Simulation summary

reaction Al(N(CH3)2)2(acac)* → Al(N(CH3)2)2* + acac* on Al-terminated Ni2Al3(10-11), acac: acetylacetonate by harmonic transition-state theory on RPBE//rev-vdW-DF2 (remark: the saddle has no imaginary mode on a rigid slab) -> log10(k1/s⁻¹), forward step, T = 200 °C 3.6, log10(k1/s⁻¹), forward step, T = 300 °C 5.3, log10(k1/s⁻¹), forward step, T = 400 °C 6.5, log10 kb (s⁻¹ per site, unit coverages) at 300 °C 6.4, common logarithm of the reaction probability per molecule striking the surface from the gas at 300 °C -6.3
clean Mo(110) surface, one impact of a neutral 50 eV Ar atom, normal impact on a slab at 0 K, aimed 0.1 Å away from the topmost Mo, with a top Mo atom 0.10 Å off the incident axis and another Mo, 2.1 Å deep, 1.47 Å off it, signed depth from the topmost host atom, negative outward by r²SCAN molecular dynamics (remark: one trajectory, not a mean) -> net potential-energy increase ΔEp after 28.3 fs 5.89 eV, net potential-energy increase ΔEp after 38.2 fs 13.58 eV, net potential-energy increase ΔEp after 46.9 fs 13.82 eV, net potential-energy increase ΔEp after 55.6 fs 13.65 eV, net potential-energy increase ΔEp after 64.3 fs 18.48 eV, net potential-energy increase ΔEp after 107.4 fs 27.27 eV
amorphous Ga-Zn-O with Ga:Zn = 1:2, O atom (bonded to 1 Ga and 3 Zn; 3.16 Å from the defect) at an O vacancy (charge +2; the missing O was bonded to 1 Ga and 2 Zn; nearest metals Zn at 2.3 Å, Zn at 2.6 Å, Ga at 2.9 Å, Zn at 3.1 Å and Zn at 3.1 Å) by r²SCAN (remark: not checked against measurements; a learned potential made the glass; without the cell's charged background, about 0.2 eV higher per unit of positive charge; with the core hole its sign may differ) -> O 1s BE shift (initial state only) vs. mean O BE of the defect-free film 0.51 eV, initial-state ΔBE(O 1s) vs. the same atom without the defect 0.07 eV
solid Os(C7H10)(C6H6) (C7H10 has SMILES CC1=CCCC=C1), molecular crystal, space group P212121, 4 formula units per primitive cell, hypothetical packing copied from the Ru analogue by rev-vdW-DF2 (remark: this method missed its lab check on differences between like compounds; this functional's sublimation energies depend on the pseudopotentials) -> sublimation enthalpy ΔH_sub at 298 K 96.7 kJ mol⁻¹
W [Im-3m], ordered alloy with Ag substituting for 1 of 16 W atoms, W15Ag cell in Pm-3m, no net charge by r²SCAN (remark: good to about 1 Å³) -> ΔV per Ag atom vs. the undoped host 1.2 Å³
non-polar orthorhombic (Pbcn) HfO2 with Ce on 6.25% of the cation sites, clamped to the polar phase's (001) plane at +1% biaxial strain, in its own lowest orientation, one quasi-random Hf30Ce2O64 cell by r²SCAN (remark: not checked against measurements) -> pseudocubic short-axis length 5.109 Å, median of the three pseudocubic lattice parameters 5.321 Å, largest of the three pseudocubic cell lengths 5.595 Å
Ni3Si [Pm-3m], Ga on Si's site, rich limits set by the pure elements or spontaneous vacancies, ignoring other compounds by optB86b-vdW on r²SCAN geometries (remark: not checked against measurements) -> solution energy of Ga under Ni-rich conditions, relative to bulk Ga -1.23 eV, solution energy of Ga under Si-rich conditions, relative to bulk Ga 0.58 eV
isolated slab with 6 metal-atom layers built from bulk P21/c Hf0.5Zr0.5O2 in the (001) orientation, Hf and Zr alternating by plane, 2×1 in-plane cell, bare surfaces, substitutional Lu on Hf (2) and O vacancies (1) per 53 Å² cell, dopants in the middle of the film by one-shot HSE06 on r²SCAN+rVV10 orbitals and geometries (remark: not checked against measurements; the k-mesh can miss a band edge; 4f levels left out) -> ionization potential, face with the higher vacuum level before doping 8.76 eV, vacuum level minus VBM at the face whose vacuum level was lower before doping 8.11 eV, electron affinity at the face with the higher vacuum level before doping 3.48 eV, electron affinity at the face with the lower vacuum level before doping 2.84 eV, theoretical band gap (counting any surface states) 5.27 eV
N(CH3)2 adsorbed on the Si-terminated Mo3Si(110) surface precovered with 11.8 Si atoms/nm², slab cell with a surface area of 1.35 nm² by rev-vdW-DF2 (remark: the surface itself rearranges) -> total net Bader charge summed over the adsorbate atoms -0.71 e, Δφ on adsorption -0.46 eV, highest harmonic vibrational frequency of the adsorbate 3009 cm⁻¹
(Si, C)-codoped zb-Al0.75Sc0.25N (Si on 2.08% of cation sites, C on 2.08% of anion sites), σ = 0, single SQS configuration, Al35Sc12SiCN47 by LDA (remark: not checked against measurements) -> lattice constant a 4.457 Å
dangling bond on a silicon atom with two Si and one O nearest neighbors, in the vicinity of the HfO2/Si(001) interface, 0.6 Å into the Si from interface 2, the lower (001) face of Si against HfO2, total charge 0, reaction: among the atoms of Si-F + H2O, a step that breaks Si-F, Hf-O, O-Hf, Hf-O and O-H and forms Si-O, O-Hf, O-H, Hf-F and Hf-O by r²SCAN (remark: one path at one site in one model; an end point may not be fully relaxed; not checked against measurements) -> initial state (IS) energy with the noninteracting neutral passivated defect and H2O gas molecule as the reference -1.05 eV
NH3* → NH2* + H* on Ru(0001) already carrying 6.9 × 10¹⁴ CH3/cm², slab cell with a surface area of 1.02 nm² by rev-vdW-DF2 (remark: this method missed its lab check on clean surfaces' barriers) -> reaction barrier measured from the adsorbed reactant 1.16 eV, transition-state energy relative to the separately adsorbed products 0.95 eV, ETS − E(gas-phase reactant) 0.35 eV, ETS(covered) − ETS(clean), both relative to the gas phase 0.33 eV